DFT (r2SCAN) gives tetragonal Y2IrZn [P4/mmm] a near-Fermi-level density of states (DOS, window half-width ≈ 0.2 eV) of 0.595 states/eV per atom.
DFT (r2SCAN) gives Co2TaSi2 [I4/mmm] (-2.4% biaxial strain in the (100) plane) a near-Fermi-level density of states (DOS, window half-width ≈ 0.2 eV) of 0.430 states/eV per atom, a total energy per atom referenced to zero strain of 19.87 meV per atom and a ⟨σ∥⟩ (tension positive) of -10.87 GPa.
DFT (PBEsol) gives tetragonal MgMnRu4Ga2 [P4/mmm] a near-Fermi-level density of states (DOS, window half-width ≈ 0.2 eV) of 0.832 states/eV per atom, a spin polarization around the Fermi energy of 7.90 %, a maximum atom-resolved spin moment of 2.480 Bohr magnetons, a magnetocrystalline anisotropy K per atom (K > 0 for an easy axis) of 0.015 meV per atom, a uniaxial magnetocrystalline anisotropy constant Ku (positive for easy axis) of 0.180 MJ/m³ and an orbital magnetic moment μL of the most magnetic species of 0.029 Bohr magnetons.
MN15-L predicts that trigonal CoNi4Al5 [P3m1] (biaxial ε∥ = -3.6%, (0001) plane) has a near-Fermi-level density of states (DOS, window half-width ≈ 0.2 eV) of 0.609 states/eV per atom, a spin polarization around the Fermi energy of -43.27 % and a maximum atom-resolved spin moment of 1.808 Bohr magnetons.
WC predicts that orthorhombic RhCu2Al4 [Cmmm] has a near-Fermi-level density of states (DOS, window half-width ≈ 0.2 eV) of 0.244 states/eV per atom.
DFT (PBEsol) predicts that CsKMoBr6 [F-43m] has a near-Fermi-level density of states (DOS, window half-width ≈ 0.2 eV) of 0.598 states/eV per atom, a spin polarization around the Fermi energy of 100 %, a Hill-averaged shear modulus GH of 6.09 GPa, a Young's modulus E in the Hill approximation of 15.87 GPa, a single-crystal elastic constant C11 of 18.25 GPa and a single-crystal elastic constant C12 of 11.06 GPa.
hybrid DFT (HSE06) predicts that tetragonal Y2Co5P2 [P4/mmm] ((001) plane strained biaxially by +3%, remaining dimensions unchanged) has a near-Fermi-level density of states (DOS, window half-width ≈ 0.2 eV) of 0.203 states/eV per atom, a spin polarization around the Fermi energy of 8.08 % and a maximum atom-resolved spin moment of 1.913 Bohr magnetons.
DFT (PBEsol) gives orthorhombic Mn3Pd [Imm2] a near-Fermi-level density of states (DOS, window half-width ≈ 0.2 eV) of 1.355 states/eV per atom and a mean magnitude of the group velocity on the Fermi surface of 2.521 10⁵ m/s.
vdW-DF gives Nb3P4 [Immm] a near-Fermi-level density of states (DOS, window half-width ≈ 0.2 eV) of 0.490 states/eV per atom.
DFT (r2SCAN) gives tetragonal TiCo4Al3 [I4/mmm] (under an applied pressure of 12 GPa) a near-Fermi-level density of states (DOS, window half-width ≈ 0.2 eV) of 0.453 states/eV per atom, a spin polarization around the Fermi energy of 74.53 % and a maximum atom-resolved spin moment of 0.462 Bohr magnetons.
TM gives rhombohedral PtMo2Te3Se3 [R3] a near-Fermi-level density of states (DOS, window half-width ≈ 0.2 eV) of 0.733 states/eV per atom.
DFT (PBEsol) predicts that YPd5Al4 [P4/mmm] (+0.75% uniaxial strain along [100]) (remark: doubtful) has a near-Fermi-level density of states (DOS, window half-width ≈ 0.2 eV) of 0.393 states/eV per atom.